Computed values

DFT (PBEsol) gives Ag₅PS₄ICl (Pm, No. 6) an energy of mixing from Ag5PS4I2 and Ag5PS4Cl2 in the Amm2 structure of -3.769 meV/atom.